Computed values

[rev-vdW-DF2] the reaction CH2CH(CH2)O* + O* → CH2CH(CH)O* + OH* on Ir(211) (remark: not checked against measurements): ΔE of reaction with adsorbates at infinite separation = -0.13 eV
[RPBE//r2SCAN+rVV10] clean (110) facet of W, triethylaluminium adsorbed, 1.13 nm² supercell (remark: not checked against measurements; a lower, reacted state exists): molecular adsorption energy, E(surface + molecule) − E(surface) − E(molecule) = -0.39 eV
[rev-vdW-DF2] the reaction CH2C(C)C(C)CHCHC* → CH2C(C)CCHCHC* + C* on Ru(0001) (remark: not checked against measurements): ΔE of reaction with adsorbates at infinite separation = 0.33 eV
[r2SCAN] amorphous oxide with a metal composition of In:Ga:Zn = 3:2:1, O atom (neighbours Ga at 1.88 Å (which has 4 O), In at 2.30 Å (6 O), In at 2.36 Å (6 O), In at 2.54 Å (6 O); H at 2.13 Å; 2.13 Å from the defect) at interstitial H (charge 0; as H on metal; nearest metals Ga at 1.9 Å, In at 2.4 Å, In at 2.5 Å, In at 2.6 Å and Ga at 2.9 Å) (remark: a learned potential made the glass; this form is never the stable one in HSE06): s-projected atomic spin population (PAW sphere) = 0.005 electrons, p-electron spin moment of the atom within its PAW sphere = 0.160 electrons
[rev-vdW-DF2] SiCl2I2_ads → SiCl2I_ads + I_ads on silicon-terminated NiSi2(111) (remark: not checked against measurements): ΔE of reaction with adsorbates at infinite separation = -1.24 eV
[rev-vdW-DF2 on r2SCAN+rVV10 geometries] Si22C22O33H66 supercell representing low-k OSG (SiCOH) with one terminal methyl per Si, reaction Si-O + HCl → Si-Cl + H-O of one molecule with one Si-O bond, minimum encountered when sampling such bonds (remark: barely checked against measurements; the glass is a bond-switching model; probably about 0.2 eV too low, to judge by coupled cluster on molecules): transition-state energy relative to the gas-phase molecule and pristine glass = 0.75 eV
[LC-ωPBE-D3(BJ)/SMD//B3LYP-D4] wet-etch step in which HCl in water breaks the In-N bond of the InN cluster model InCl2(H2O)-NH2, reactants plus 3 explicit H2O, preformed etchant complex conc. 1 M, incoming group attaches to the metal first (remark: this method missed its lab check; the change with temperature is unreliable; the metal has fewer neighbors than in many solids, so may react far more easily than its film; the metal may hold too few waters; ωB97M-V's barriers on metals are below measured ones): lg(k/s⁻¹) per bond from Eyring theory at 80 °C and c(preassociated etchant) = 1 mol/L = 5.3
[r2SCAN+rVV10] unsupported (100) slab of rutile TiO2 (space group P42/mnm) containing 6 cation layers, 2×2 surface supercell (54 Å²), each surface carrying 2 additional O as peroxo species (remark: not checked against measurements): mean bond distance from surface O to its 2 nearest-neighbor cations = 1.83 Å, mean Bader charge of 2-coordinate oxygen at the surface = -1.04 e, mean bond distance from surface O to its 3 nearest-neighbor cations = 1.98 Å, mean Bader charge of 3-coordinate oxygen at the surface = -1.20 e, mean bond length of peroxide O bound to 2 cations (at the surface) = 2.04 Å, mean Bader charge of peroxide O bound to 2 cations (at the surface) = -0.56 e
[HSE06 on r2SCAN geometries] InGaZnO4 in the amorphous state, O atom (bonded to 1 In, 1 Ga and 2 Zn; 3.05 Å from the defect) at an O vacancy holding two H (charge +2; as one H on metal and a hydroxyl; the missing O was bonded to 3 In; nearest metals In at 2.0 Å, In at 2.1 Å, In at 2.3 Å, Zn at 3.1 Å and In at 3.2 Å) (remark: such values missed their lab check; a learned potential made the glass): electric quadrupole coupling constant C_Q of the O-17 nucleus = -1.58 MHz
[PBEsol ΔSCF on r2SCAN+rVV10 geometries] α-cristobalite SiO2(101) with 4.9 single silanols per nm², Hf atom (in C11H13Hf; bonded to 11 C, and to O of the surface) of the adsorbed product of the step O-H* + HfCp2Me2 → O-Hf(C5H5)2Me* + CH4, coverage 0.61 per nm² (remark: its lab check passed, but had no case like this; its calibration, in a metal, may not carry over; the product may have lower forms; less sure for a transition metal in a compound): Hf 4f7/2 core ionization energy (relative to the vacuum level of the surface with no adsorbate, calibrated using one experimental peak) = 21.26 eV
[ωB97X-D3(BJ)] gaseous Sc(OH)⁺, doublet, cation of: hydroxoscandium: Sc–O interatomic distance = 1.809 Å
[HSE06-D3(BJ)//r2SCAN+rVV10] clean In0.5Ga0.5P (110) facet, reaction PH3(g) → PH2* + H* (dissociative adsorption; PH2 goes to the Ga atom and H to the P atom) at two bonded surface atoms (bare Ga and bare P), 1.36 nm² surface cell (remark: not checked against measurements; one random arrangement of the alloy): energy of adsorption before reaction, with negative values for bound states = -0.93 eV, reaction energy relative to the separated reactants = -0.95 eV
[RPBE//rev-vdW-DF2] AlF2I on Al-terminated gamma-TiAl(110) (remark: the same calculation in rev-vdW-DF2 missed its lab check): chemisorption or physisorption energy (negative if bound) = -1.59 eV, formation energy w.r.t. Al(s) + HF(g) + HI(g) + H2(g) = -4.82 eV
[rev-vdW-DF2] Co(CH2CHCH2)(CO)2/CoSi(100) adsorption system (Co/Si-terminated, 3.8 CO/nm² preadsorbed), surface cell area 1.56 nm² (remark: this method missed its lab check on clean surfaces; an adsorbed state may be short-lived; the clean surface's cell may differ in width): change in E_ads with respect to the pristine surface (positive = less strongly bound) = -0.07 eV
[r2SCAN] amorphous In-Ga-Zn oxide (In:Ga:Zn = 5:1:3), Zn atom (bonded to 5 O; 3.92 Å from the defect) at an O vacancy (charge 0; the missing O was bonded to 1 Ga and 2 Zn; nearest metals Ga at 1.6 Å, Zn at 1.7 Å, Zn at 1.8 Å, In at 3.0 Å and Ga at 3.4 Å) (remark: such values missed their lab check; a learned potential made the glass): ⁶⁷Zn quadrupole coupling C_Q (eQV_zz/h) = 18.5 MHz, quadrupolar asymmetry parameter ηQ = 0.50
[CCSD(T)//PBE0-D3(BJ)] gas-phase reaction SeCl(OtBu) → SeCl + OtBu (remark: not checked against measurements): bond dissociation enthalpy at 298 K = 240.5 kJ/mol
[HSE06 ΔSCF on r2SCAN geometries] amorphous oxide with a metal composition of In:Ga:Zn = 1:3:6, Zn atom (neighbours O at 1.97, 2.04 and 2.12 Å; H at 1.58 Å; nearest metal Zn at 2.78 Å; 1.58 Å from the defect) at an O vacancy holding two H (charge 0; as two H on metals; the missing O was bonded to 1 Ga and 3 Zn; nearest metals Ga at 1.9 Å, Zn at 2.0 Å, Zn at 2.0 Å, Zn at 2.3 Å and Ga at 3.4 Å) (remark: not checked against measurements; a learned potential made the glass): ΔEB(Zn 2p) with respect to the pristine-film Zn average = 0.88 eV
[PBEsol] non-polar orthorhombic (Pbcn) HfO2 with Y on 6.25% of the cation sites and compensating vacancies on 1.56% of the O sites, with the dopants filling adjacent cation planes in turn, normal to the polar phase's b axis, stress-free, Hf30Y2O63 cell: min(apc, bpc, cpc) = 4.940 Å, intermediate pseudocubic lattice constant = 5.215 Å, maximum pseudocubic lattice parameter = 5.712 Å
[RPBE//r2SCAN+rVV10] clean Si(001)-(2×1) with a single substitutional P in the top layer, at the nearest equivalent site not directly bonded to the reaction site, reaction GeH4(g) → GeH3* + H* (dissociative adsorption) at the two atoms of one dimer (bare Si and bare Si), 2.36 nm² surface cell (remark: not checked against measurements): energy of adsorption before reaction, with negative values for bound states = -0.01 eV, reaction energy relative to the separated reactants = -1.86 eV
[r2SCAN+rVV10] dimerized Si(100)-(2×1) surface saturated with one H atom per dimer atom, reaction AcOH → OAc* + H* (by O-H scission, opening one of the surface's Si-Si bonds; AcOH = acetic acid), 1.18 nm² supercell (remark: this method missed its lab check on barriers): transition-state energy relative to the adsorbed state = 1.45 eV, transition-state energy referenced to the reactants at infinite separation = 1.09 eV
[ωB97M-V//ωB97X-D3(BJ)] gaseous nPrSH, name: 1-propanethiol: S 3p contribution to the hole orbital after ionisation without geometry relaxation = 90 %, C 2p contribution to the hole orbital after ionisation without geometry relaxation = 5 %, rms radius of the orbital vacated by ionization without geometry relaxation = 1.5 Å
[harmonic transition-state theory on rev-vdW-DF2] reaction Mo(C6H6)2* → Mo(cyclo[CCHCHCHCHCH])(C6H6)* + H* on Si-terminated Mo3Si(110) (remark: this method missed its lab check on barriers; the barrier may be too low, as DFT didn't follow the whole path): log10(kf/s⁻¹) at 200 °C = 6.7, log10(kf/s⁻¹) at 300 °C = 7.7, log10(kf/s⁻¹) at 400 °C = 8.4, log10 of the reverse reaction rate per site in s⁻¹ at unit coverages and 300 °C = -5.1, base-10 logarithm of the reactive sticking coefficient at 300 °C = -0.7
[PBEsol] cobalt disilicide (CoSi2) (No. 225), CaF2-type, (111) biaxial tension, equal in-plane strains, zero out-of-plane normal stress: mean in-plane Cauchy stress at a biaxial strain of 0.8% = 2.76 GPa, mean in-plane Cauchy stress at a biaxial strain of 2% = 6.73 GPa, mean in-plane Cauchy stress at a biaxial strain of 4% = 12.8 GPa
[r2SCAN] monoclinic gallium oxide, Cu at the Ga position, most favourable atomic arrangement for each defect charge (remark: the supercell may bias an open shell's anisotropy; not checked against measurements): slope of defect formation energy vs. (001) biaxial tensile strain, charge state +1, Fermi level at VBM = 15 meV/%, rate of change of formation energy with axial tensile strain, stress applied along [100] only, charge +1, electron chemical potential at the valence band maximum = 6 meV/%